compound	space group	case	theory	remark	result
dithallium carbonate	C2/m	-	r2SCAN	-	shortest center-to-vertex distance in the C coordination polyhedron 1.294 Å; distance from carbon to the furthest atom in its first coordination sphere 1.303 Å
Ba1 C1 Cl1 N1 Te1	P2<sub>1</sub>/m	-	PBE	-	shortest center-to-vertex distance in the C coordination polyhedron 1.184 Å; distance from carbon to the furthest atom in its first coordination sphere 1.184 Å
C5 Ta3 Zr2	C2/m	-	PBEsol	-	shortest center-to-vertex distance in the C coordination polyhedron 2.219 Å; distance from carbon to the furthest atom in its first coordination sphere 2.314 Å
C1 Ge2 O1 S1	Cc	-	PBE	-	shortest center-to-vertex distance in the C coordination polyhedron 1.867 Å; distance from carbon to the furthest atom in its first coordination sphere 1.893 Å
HfZrCN	Cm	-	LDA	-	shortest center-to-vertex distance in the C coordination polyhedron 2.244 Å; distance from carbon to the furthest atom in its first coordination sphere 2.283 Å
ordered Ta<sub>0.5</sub>Nb<sub>1.5</sub>CN	Cm	-	LDA	-	shortest center-to-vertex distance in the C coordination polyhedron 2.098 Å; distance from carbon to the furthest atom in its first coordination sphere 2.158 Å
C2 Mn1 Nb4 S4	P2/m	-	PBEsol	-	shortest center-to-vertex distance in the C coordination polyhedron 2.188 Å; distance from carbon to the furthest atom in its first coordination sphere 2.217 Å
C3 Ge3 Si4 Sn2	Cm	-	r2SCAN	-	shortest center-to-vertex distance in the C coordination polyhedron 1.898 Å; distance from carbon to the furthest atom in its first coordination sphere 2.291 Å
ordered Si<sub>2.5</sub>Ge<sub>0.5</sub>C<sub>2</sub>	Cm	-	PBE	-	shortest center-to-vertex distance in the C coordination polyhedron 1.591 Å; distance from carbon to the furthest atom in its first coordination sphere 2.020 Å
C4 Ta3 W1	C2/m	-	PBE	-	shortest center-to-vertex distance in the C coordination polyhedron 2.204 Å; distance from carbon to the furthest atom in its first coordination sphere 2.260 Å
C1 Ni2 S2 Te1	P2<sub>1</sub>	under biaxial strain of +1% in the (001) plane	PBE	doubtful	shortest center-to-vertex distance in the C coordination polyhedron 1.706 Å
Ti4CN3	C2/m	-	PBEsol	-	shortest center-to-vertex distance in the C coordination polyhedron 2.099 Å; distance from carbon to the furthest atom in its first coordination sphere 2.107 Å
C4 Mo1 Nb1 Ta2	Cm	-	PBE	-	shortest center-to-vertex distance in the C coordination polyhedron 2.190 Å; distance from carbon to the furthest atom in its first coordination sphere 2.311 Å
C2 Mn5	C2/c	-	PBEsol	-	shortest center-to-vertex distance in the C coordination polyhedron 1.946 Å; distance from carbon to the furthest atom in its first coordination sphere 2.175 Å
SnSi5C6	Cm	-	PBE	-	shortest center-to-vertex distance in the C coordination polyhedron 1.870 Å; distance from carbon to the furthest atom in its first coordination sphere 2.142 Å
Na2CO3	C2/m	-	PBEsol	-	shortest center-to-vertex distance in the C coordination polyhedron 1.295 Å; distance from carbon to the furthest atom in its first coordination sphere 1.297 Å
Ge5SnSiC5	Pm	-	PBEsol	-	shortest center-to-vertex distance in the C coordination polyhedron 1.562 Å; distance from carbon to the furthest atom in its first coordination sphere 2.097 Å
ThCN	C2/m	-	r2SCAN	-	shortest center-to-vertex distance in the C coordination polyhedron 1.252 Å; distance from carbon to the furthest atom in its first coordination sphere 1.252 Å
ordered Zr<sub>1.5</sub>Ti<sub>1.5</sub>CN<sub>2</sub>	Cm	-	r2SCAN	-	shortest center-to-vertex distance in the C coordination polyhedron 2.155 Å; distance from carbon to the furthest atom in its first coordination sphere 2.302 Å